First-principles data

| crystal | space group | functional | result |
|---|---|---|---|
| Rh2NiZn4 | I4/mmm, #139 | SevenNet-0 (machine-learned potential) | arithmetic mean of the Voigt and Reuss shear moduli 37.86 GPa; VRH Young's modulus 103.7 GPa; C11 145.3 GPa; C12 115.4 GPa; C13 125.7 GPa; C33 179.8 GPa |
| KScTe2 | P6_3/mmc, #194 | MACE-MPA-0 (machine-learned potential) | arithmetic mean of the Voigt and Reuss shear moduli 17.22 GPa; VRH Young's modulus 43.06 GPa; C11 54.40 GPa; C12 16.80 GPa; C13 15.90 GPa; C33 52.75 GPa |
| CaPb2SnTe4 | P2/m, #10 | DFT-PBEsol | arithmetic mean of the Voigt and Reuss shear moduli 25.05 GPa; VRH Young's modulus 63.21 GPa; ν_VRH 0.262; longitudinal sound velocity v_l (polycrystalline) 3.348 km s⁻¹; speed of sound (shear waves, polycrystal) 1.901 km s⁻¹ |
| YSc3Pt4Sb4 | P-43m, #215 | PET-OMAD-S (machine-learned potential) | arithmetic mean of the Voigt and Reuss shear moduli 55.21 GPa; VRH Young's modulus 143.3 GPa; maximum phonon frequency at Γ (simulation cell) 241.5 cm⁻¹; energy of mixing ΔE_mix (reference states: YPtSb and ScPtSb, both in space group F-43m) 8.328 meV/atom; ν_VRH 0.298; longitudinal sound velocity v_l (polycrystalline) 4.473 km s⁻¹ |
| Li3AgSi2O6 | P2_1, #4 | SevenNet-0 (machine-learned potential) | arithmetic mean of the Voigt and Reuss shear moduli 28.80 GPa; VRH Young's modulus 75.58 GPa; ν_VRH 0.312; longitudinal sound velocity v_l (polycrystalline) 5.554 km s⁻¹; speed of sound (shear waves, polycrystal) 2.903 km s⁻¹; Debye temperature from elastic wave velocities 430.0 K |
| ZnInAsTe | R3m, #160 | DFT-PBEsol | arithmetic mean of the Voigt and Reuss shear moduli 24.56 GPa; VRH Young's modulus 63.83 GPa; C11 92.57 GPa; C12 36.78 GPa; C13 30.54 GPa |
| Ti4AlAg3 | I4/mmm, #139 | EAM (force field) | arithmetic mean of the Voigt and Reuss shear moduli 26.38 GPa; VRH Young's modulus 72.83 GPa; maximum phonon frequency at Γ (simulation cell) 272.2 cm⁻¹; energy of mixing ΔE_mix (reference states: TiAl and TiAg, both in space group P4/mmm) -9.058 meV/atom; ν_VRH 0.381; longitudinal sound velocity v_l (polycrystalline) 4.643 km s⁻¹ |
| Cu2HgSiS4 | Pc | PET-OMat-S (machine-learned potential) | arithmetic mean of the Voigt and Reuss shear moduli 27.47 GPa; VRH Young's modulus 72.72 GPa; ν_VRH 0.324; longitudinal sound velocity v_l (polycrystalline) 4.548 km s⁻¹; speed of sound (shear waves, polycrystal) 2.322 km s⁻¹; Debye temperature from elastic wave velocities 286.7 K |
| HfTi3C2N2 | P4/mmm | SevenNet-0 (machine-learned potential) | arithmetic mean of the Voigt and Reuss shear moduli 143.3 GPa; VRH Young's modulus 360.4 GPa; C11 491.9 GPa; C12 110.9 GPa; C13 114.6 GPa; C33 566.9 GPa |
| In5As4Sb | I-4m2, #119 | SOGGA | arithmetic mean of the Voigt and Reuss shear moduli 24.19 GPa; VRH Young's modulus 63.19 GPa; C11 92.32 GPa; C12 27.63 GPa; C13 43.55 GPa; C33 74.28 GPa |
| BaAu2B2 | I4/mmm, #139 | MACE-MPA-0 (machine-learned potential) | arithmetic mean of the Voigt and Reuss shear moduli 16.79 GPa; VRH Young's modulus 45.17 GPa; C11 98.89 GPa; C12 9.22 GPa; C13 35.04 GPa; C33 82.64 GPa |
| Ag2HgGeSe3Te | Cm | DFT (LDA) | arithmetic mean of the Voigt and Reuss shear moduli 15.33 GPa; VRH Young's modulus 41.86 GPa; ν_VRH 0.365; longitudinal sound velocity v_l (polycrystalline) 3.277 km s⁻¹; speed of sound (shear waves, polycrystal) 1.512 km s⁻¹; Debye temperature from elastic wave velocities 170.3 K |
| InGa2AlSb4 | P3m1, #156 | DFT (LDA) | arithmetic mean of the Voigt and Reuss shear moduli 28.26 GPa; VRH Young's modulus 71.79 GPa; C11 92.45 GPa; C12 35.61 GPa; C13 25.65 GPa; C33 109.8 GPa |
| CaHe2ZrF6 | Fm-3m | PET-MAD-S 1.6 (machine-learned potential) | arithmetic mean of the Voigt and Reuss shear moduli 15.69 GPa; VRH Young's modulus 42.81 GPa; C11 135.0 GPa; C12 11.48 GPa; C44 3.01 GPa; ν_VRH 0.364 |
| In5Ga2Sb7 | I-4m2, #119 | DFT-PBEsol | arithmetic mean of the Voigt and Reuss shear moduli 22.32 GPa; VRH Young's modulus 57.41 GPa; C11 77.83 GPa; C12 21.50 GPa; C13 34.59 GPa; C33 65.20 GPa |
| K2NaOI | P4/mmm, #123 | DFT-PBEsol | arithmetic mean of the Voigt and Reuss shear moduli 16.04 GPa; VRH Young's modulus 39.32 GPa; C11 45.17 GPa; C12 7.24 GPa; C13 14.71 GPa |